DFT results

Crystal  Symmetry  Case  Theory  Remark  ΔE vs. C2/c order [meV atom⁻¹]
InLuCl6  C2  -  rev-vdW-DF2  -  7.445
AlAu3Pd3Ni  Ama2  -  SG4  doubtful: it includes the strain energy of another functional's geometry  -14.44
ordered Cs0.5Rb0.5O  C2  C2 configuration, 62% heteroatomic pairs  TPSS  doubtful: it includes the strain energy of another functional's geometry  1.016